Computed values

HSE06 predicts that a (100)-oriented film of Fe5Rh (~13 Å thick, outermost Fe replaced by Os) has a density of states within about 0.2 eV of the Fermi energy of 0.460 states/eV per atom, an electron spin polarization in an energy window around EF of -12.99 % and a maximum local spin moment of 3.157 μB.

HSE06 gives the (110) surface of Ta4Mn (I4/m) (10.2 Å film) a density of states within about 0.2 eV of the Fermi energy of 0.576 states/eV per atom.

LDA gives CsCo2P2 (I4/mmm) a density of states within about 0.2 eV of the Fermi energy of 0.447 states/eV per atom.

r²SCAN+D3(BJ) gives a (110) slab of Zr4CN3 (#123) (film thickness 9.2 Å) a density of states within about 0.2 eV of the Fermi energy of 0.274 states/eV per atom.

r²SCAN+rVV10 predicts that a (100) slab of orthorhombic RuB2 (film thickness 7.1 Å) has a density of states within about 0.2 eV of the Fermi energy of 0.298 states/eV per atom.

BEEF-vdW predicts that a (100) slab of SrMg2InSn (#107) (film thickness 9.3 Å) (remark: doubtful) has a density of states within about 0.2 eV of the Fermi energy of 0.384 states/eV per atom.

PBEsol predicts that a (010) slab of Y3FeAg (#11) (film thickness 3.8 Å) has a density of states within about 0.2 eV of the Fermi energy of 0.828 states/eV per atom.

BEEF-vdW predicts that a (10-10) slab of hexagonal Laves phase ZrV2 (film thickness 13.4 Å) has a density of states within about 0.2 eV of the Fermi energy of 1.594 states/eV per atom.

r2SCAN predicts that a (110) slab of B19 MoPt (film thickness 8.1 Å) has a density of states within about 0.2 eV of the Fermi energy of 0.865 states/eV per atom.

HSEsol predicts that a (11-20) slab of LaY4Se5 (#166) (film thickness 6.1 Å) has a density of states within about 0.2 eV of the Fermi energy of 0.493 states/eV per atom.

r²SCAN+rVV10 gives LiYbPb (#187) a density of states within about 0.2 eV of the Fermi energy of 6.256 states/eV per atom.

PBEsol predicts that a (101) slab of Zr5Fe4Rh (#123) (film thickness 6.2 Å) has a density of states within about 0.2 eV of the Fermi energy of 1.058 states/eV per atom, an electron spin polarization in an energy window around EF of -15.93 % and a maximum local spin moment of 2.265 μB.

HSE06 gives a (110)-oriented film of Ba3Ag5 (slab thickness of about 9 Å) a density of states within about 0.2 eV of the Fermi energy of 0.500 states/eV per atom.

r²SCAN+rVV10+SOC predicts that a (001) slab of BaPtGa (#198) (film thickness 3.4 Å) (remark: doubtful) has a density of states within about 0.2 eV of the Fermi energy of 0.698 states/eV per atom.

r²SCAN+SOC predicts that a (0001) slab of Y4Ir2Pd (#166) (film thickness 15.6 Å) has a density of states within about 0.2 eV of the Fermi energy of 0.585 states/eV per atom.

HSE06 gives a (100) slab of MgLaAgSi2 (#119) (film thickness 8.5 Å) a density of states within about 0.2 eV of the Fermi energy of 0.446 states/eV per atom.

r²SCAN+rVV10 predicts that the (100) surface of Mo2CoB2 (Immm) (6.3 Å film) has a density of states within about 0.2 eV of the Fermi energy of 0.611 states/eV per atom.

r2SCAN predicts that a (100)-oriented film of ScZr2Co (thickness: approx. 9 Å, indexing: ordered cell, substitution: Ir for outermost Co) has a density of states within about 0.2 eV of the Fermi energy of 1.092 states/eV per atom and a maximum local spin moment of 0.138 μB.

BLYP gives a (001) slab of Ti3Rh2Pt2 (#12) (film thickness 18.8 Å) a density of states within about 0.2 eV of the Fermi energy of 0.877 states/eV per atom.

PBEsol predicts that a (101) slab of YPdBi2 (#129) (film thickness 8.2 Å) has a density of states within about 0.2 eV of the Fermi energy of 0.696 states/eV per atom.

vdW-DF-cx gives a (110) slab of L21 ScPd2Al (film thickness 6.7 Å) a density of states within about 0.2 eV of the Fermi energy of 0.675 states/eV per atom.

r²SCAN+SOC gives a (110) slab of LaYRuCu (#216) (film thickness 9.8 Å) (remark: doubtful) a density of states within about 0.2 eV of the Fermi energy of 0.661 states/eV per atom.

r2SCAN gives a (110) slab of WPt5Cu4 (#123) (film thickness 3.9 Å) a density of states within about 0.2 eV of the Fermi energy of 0.912 states/eV per atom.

LDA predicts that a (010) slab of PdNiTe (#62) (film thickness 5.6 Å) has a density of states within about 0.2 eV of the Fermi energy of 0.762 states/eV per atom.

LDA gives a (110) slab of Ir2AuZn3 (#123) (film thickness 8.7 Å) a density of states within about 0.2 eV of the Fermi energy of 0.548 states/eV per atom.

LDA gives a (100) slab of Sc2ZrO (#65) (film thickness 7.2 Å) a density of states within about 0.2 eV of the Fermi energy of 1.120 states/eV per atom.

r2SCAN gives a (100) slab of FeCoNi3 (#107) (film thickness 3.7 Å) a density of states within about 0.2 eV of the Fermi energy of 0.880 states/eV per atom, an electron spin polarization in an energy window around EF of -68.74 % and a maximum local spin moment of 3.099 μB.

r²SCAN+rVV10 gives a (101) slab of Ti2TaCo3 (#123) (film thickness 11.0 Å) a density of states within about 0.2 eV of the Fermi energy of 0.690 states/eV per atom, an electron spin polarization in an energy window around EF of 39.66 % and a maximum local spin moment of 1.514 μB.

PBEsol predicts that Hf2As (#189) has a density of states within about 0.2 eV of the Fermi energy of 0.779 states/eV per atom.

optB88-vdW predicts that Mg4PtCu (#97) has a density of states within about 0.2 eV of the Fermi energy of 0.413 states/eV per atom.

HISS predicts that a (001) slab of SrMg4 (#87) (film thickness 10.6 Å) has a density of states within about 0.2 eV of the Fermi energy of 0.553 states/eV per atom.

r2SCAN gives a (100) slab of BaMg5Au2 (#71) (film thickness 10.8 Å) a density of states within about 0.2 eV of the Fermi energy of 0.577 states/eV per atom.